Within r2SCAN+rVV10, a nanosheet of Zr₂TiMoSe₈ [No. 12] (1-layer) (remark: doubtful) is found to have a density of states within about 0.2 eV of the Fermi level of 0.526 states/eV per atom.
Within SOGGA, Ir(Zn) in zinc blende ZnTe (1 out of 16) is found to have a net spin moment of the cell of 2.993 μB and a largest spin moment on one atom of 1.351 μB.
Pt₃AgCu₈ [No. 47] was studied in r²SCAN, where its density of states within about 0.4 eV of the Fermi level equals 0.414 states/eV per atom.
V(Rh)× (next to 8 Ir and 4 Rh) in Ir₅Rh₃ [No. 65] (32-atom host supercell) was studied in GGA-PBEsol, where its density of states within about 0.4 eV of the Fermi level equals 1.064 states/eV per atom.
a (101)-oriented RhCu surface [No. 141] (9.9 Å thick) was studied in LDA, where its density of states within about 0.2 eV of the Fermi level equals 1.445 states/eV per atom.
Within HSE, Tl(Al) in Ni₄AlGe [No. 26] (1 out of 4) is found to have a density of states within about 0.4 eV of the Fermi level of 0.293 states/eV per atom.
V(Sn)× in a sheet of Sn₂HfF₈ (33-atom host supercell) was studied in HSE (remark: doubtful), where its electron affinity equals 2.46 eV.
a (100)-oriented ScMnRuSi₂ surface [No. 119] (3.9 Å thick) was studied in r2SCAN+rVV10, where its calculated band gap equals 0.00 eV.
A (001) slab of TbScGe (about 8 Å thick, with lutetium in place of the outermost terbium) was studied in HSE, where its density of states within about 0.2 eV of the Fermi level equals 1.044 states/eV per atom.
Sc substituting for Cu in L12 AuCu3 [Pm-3m] (1 in 24) was studied in r2SCAN+SOC, where its density of states within about 0.4 eV of the Fermi level equals 0.302 states/eV per atom.
Sr₂PtH₄ [No. 139] was studied in BEEF-vdW, where its calculated widest gap near the Fermi level equals 1.158 eV and its calculated gap between filled and empty levels equals 1.158 eV.
a (001)-oriented Ti₂Nb₃N₅ surface [No. 12] (9.7 Å thick) was studied in HSE, where its work function equals 3.10 eV.
S(C) (6-fold site) in rhombohedral Al₄C₃ (1 out of 21) was studied in GGA-PBEsol, where its substitution energy equals 0.78 eV.
Within optB86b-vdW, a (100)-oriented Ag₂In₂Sn surface [No. 127] (16.4 Å thick) (remark: doubtful: it includes the strain energy of another functional's geometry) is found to have a surface energy of 0.70 J/m2.
Within LDA, the (010) surface of NaHgSe [C2/m] (13.4 Å film) (remark: doubtful: it includes the strain energy of another functional's geometry) is found to have a surface energy of 0.26 J/m2.
Ti substituting for In in InGaAl2O6 [R-3] (1 in 4) was studied in PBEsol+SOC, where its net spin moment of the cell equals 0.948 μB, its largest spin moment on one atom equals 0.795 μB and its largest orbital moment on one atom, in size equals 0.167 μB.
Within r²SCAN, P(Te) (next to 2 Ac, 3 Na and 1 Sb) in Na₂AcSbTe₄ [No. 10] (1 out of 16) is found to have a lattice constant a of 7.933 Å, a lattice constant c of 8.014 Å and a mean distance from the doped site to its 6 nearest neighbours of 3.048 Å.
Within GGA-PBEsol, V(Tl)× (site 2 of 2) in Tl₂BiAsTe₄ [No. 10] (32-atom host supercell) is found to have a calculated gap between filled and empty levels of 0.000 eV and a calculated widest gap near the Fermi level of 0.265 eV.
a (100)-oriented CeNiSb₂ surface [No. 129] (13.0 Å thick) was studied in HSE (remark: doubtful: it includes the strain energy of another functional's geometry), where its surface energy equals 1.08 J/m2.
Bi(Zr) in ZrPdSi [No. 62] (25% Bi doping) was studied in LDA, where its calculated gap between filled and empty levels equals 0.000 eV.
Ge₂As₂Te₅ [No. 164] was studied in HLE17, where its calculated widest gap near the Fermi level equals 0.503 eV and its calculated gap between filled and empty levels equals 0.503 eV.
Within HISS, a (100) slab of CuNb₂O₆ (thickness: approx. 11 Å, indexing: ordered cell, substitution: Se for outermost O) is found to have a largest spin moment on one atom of 0.791 μB.
Within r2SCAN+D3(BJ), Mo(W) in TaWS₂Se₂ [No. 156] (1 out of 4) is found to have a lattice constant a of 3.311 Å, a lattice constant c of 12.64 Å, a mean distance from the doped site to its 6 nearest neighbours of 2.487 Å and a change in volume per atom of -0.001 %.
In(Cd) (next to 4 Te) in Cd₃Hg₂STe₄ [No. 1] (1 out of 9) was studied in optB86b-vdW (remark: doubtful: it includes the strain energy of another functional's geometry), where its substitution energy equals 0.57 eV.
A (001) slab of NiAu (about 14 Å thick, with silver in place of the outermost gold) was studied in MS0 (remark: doubtful), where its work function equals 4.23 eV.
N(O) in AcOH [No. 166] (1 out of 8) was studied in TM (remark: doubtful: differences from other cells or methods may come from unequal k-meshes, smearings or other settings), where its largest spin moment on one atom equals 0.476 μB.
KTbS₂ [No. 166] was studied in HSE, where its largest spin moment on one atom equals 5.899 μB.
Pb(Al) (site 4 of 4) in MnAl₅ [No. 11] (1 out of 30) was studied in LDA, where its density of states within about 0.4 eV of the Fermi level equals 0.522 states/eV per atom.
Within GGA-PBEsol, As(Te) in Li₈TeS₃ [No. 221] (1 out of 4) is found to have a net spin moment of the cell of 1 μB and a largest spin moment on one atom of 0.221 μB.
a (11-20)-oriented TaTi₂O₆ surface [No. 162] (5.0 Å thick) was studied in HSE12s, where its largest spin moment on one atom equals 0.586 μB.
GeBiTe₃ [No. 12] was studied in LDA, where its calculated band gap equals 0.00 eV.
Within HSEsol+SOC, ZrTi2Sn2S10 [P3m1] is found to have a calculated widest gap near the Fermi level of 1.157 eV and a calculated gap between filled and empty levels of 1.157 eV.